DFT results

orthorhombic AlC₂GaNb₆ in Amm2, #38, +3% biaxial strain in the (010) plane, other dimensions held / GGA-PBEsol / E(ε) − E(0) 33.25 meV per atom / mean in-plane stress σ∥ (positive = tensile) 11.27 GPa
monoclinic AlSiTa in P2₁/m, #11, +1.5% biaxial strain in the (010) plane / CHGNet 0.3.0 (machine-learned potential) / E(ε) − E(0) 2.150 meV per atom / mean in-plane stress σ∥ (positive = tensile) 1.468 GPa
cubic Be₅Fe in F4̄3m, #216, -3% uniaxial strain along [001] / DFT-LDA / E(ε) − E(0) 5.742 meV per atom / uniaxial tensile stress (negative in compression) -7.389 GPa
cubic Co₇Fe in Fm3̄m, #225, -1% biaxial strain in the (001) plane / CHGNet 0.3.0 (machine-learned potential) / E(ε) − E(0) 0.626 meV per atom / mean in-plane stress σ∥ (positive = tensile) -0.864 GPa
C7H7ClO4 in P-1, +3% biaxial strain in the (010) plane / rVV10 / E(ε) − E(0) 1.056 meV per atom / mean in-plane stress σ∥ (positive = tensile) 0.540 GPa
monoclinic CoRh₂Se₄ in C2/m, #12, +5.4% shear strain between [001] and [010] / SevenNet-0 (machine-learned potential) / E(ε) − E(0) 4.342 meV per atom / shear stress 1.429 GPa
monoclinic Pd₅Pt₂ in C2/m, #12, -1% biaxial strain in the (001) plane / EAM (force field) / E(ε) − E(0) 2.411 meV per atom / mean in-plane stress σ∥ (positive = tensile) -2.658 GPa
D019 Co₃W in P6₃/mmc, #194, +1.6% biaxial strain in the (10-10) plane, other dimensions held / GGA-PBEsol (remark: doubtful) / E(ε) − E(0) 12.15 meV per atom
Mn2Co3Si in Cmmm, +1.5% biaxial strain in the (001) plane / SevenNet-0 (machine-learned potential) / E(ε) − E(0) 1.460 meV per atom / mean in-plane stress σ∥ (positive = tensile) 1.432 GPa
monoclinic LaO₈Ta₂Y in P2, #3, +3.6% shear strain between [010] and [001] / GGA-PBEsol / E(ε) − E(0) 3.293 meV per atom / shear stress 2.276 GPa
rhombohedral Mo₂Ta₂W₃ in R3̄m, #166, +2% biaxial strain in the (0001) plane, other dimensions held / EAM (force field) / E(ε) − E(0) 23.23 meV per atom / mean in-plane stress σ∥ (positive = tensile) 10.92 GPa
tetragonal AgPt₅ in P4/mmm, #123, +1.6% biaxial strain in the (100) plane, other dimensions held / EAM (force field) / E(ε) − E(0) 10.15 meV per atom / mean in-plane stress σ∥ (positive = tensile) 6.261 GPa
monoclinic Cr₅NiTe₈ in P2/m, #10, -0.5% biaxial strain in the (001) plane / MACE-MPA-0 (machine-learned potential) / E(ε) − E(0) 0.304 meV per atom / mean in-plane stress σ∥ (positive = tensile) -0.409 GPa
SrHg2InBi in C2/m, -1% biaxial strain in the (010) plane / MACE-MPA-0 (machine-learned potential) / E(ε) − E(0) 0.639 meV per atom / mean in-plane stress σ∥ (positive = tensile) -0.330 GPa
rhombohedral Cd₇HgS₇Se in R3m, #160, +2% uniaxial strain along [0001], other dimensions held / GGA-PBEsol / E(ε) − E(0) 2.519 meV per atom / uniaxial tensile stress (negative in compression) 1.858 GPa
cubic InNTi₃ in Pm3̄m, #221, -2.4% uniaxial strain along [001], other dimensions held / HSE / E(ε) − E(0) 0.167 meV per atom / uniaxial tensile stress (negative in compression) -1.281 GPa
tetragonal AgGa₅In in P4/mmm, #123, +2.4% biaxial strain in the (110) plane / r²SCAN+SOC (remark: doubtful) / E(ε) − E(0) -1.194 meV per atom
Cu2ZnSnSe4 in I-42m, +2.25% shear strain between [110] and [001] / GGA-PBEsol / E(ε) − E(0) 1.247 meV per atom / shear stress 0.784 GPa
ε-iron monosilicide, -4.5% biaxial strain in the (110) plane, other dimensions held / r²SCAN / E(ε) − E(0) 94.86 meV per atom / mean in-plane stress σ∥ (positive = tensile) -35.29 GPa
hexagonal Ba₂GeSnZn₂ in P6̄m2, #187, +3% uniaxial strain along [0001] / SevenNet-l3i5 (machine-learned potential) / E(ε) − E(0) 2.464 meV per atom / uniaxial tensile stress (negative in compression) 0.881 GPa
orthorhombic BCo₂Fe in Pnma, #62, +2.4% biaxial strain in the (010) plane / PET-OMat-S (machine-learned potential) / E(ε) − E(0) 9.925 meV per atom / mean in-plane stress σ∥ (positive = tensile) 6.841 GPa
rhombohedral ClF₆K in R3̄m, #166, -0.8% biaxial strain in the (11-20) plane / r²SCAN / E(ε) − E(0) 0.695 meV per atom / mean in-plane stress σ∥ (positive = tensile) -0.368 GPa
La2Co4InGa3 in P-4m2, +1% uniaxial strain along [001], other dimensions held / MACE-MPA-0 (machine-learned potential) / E(ε) − E(0) 0.709 meV per atom / uniaxial tensile stress (negative in compression) 1.228 GPa
tetragonal Al₈W in I4/mmm, #139, +2% biaxial strain in the (001) plane, other dimensions held / PET-OMat-S (machine-learned potential) / E(ε) − E(0) 7.723 meV per atom / mean in-plane stress σ∥ (positive = tensile) 3.660 GPa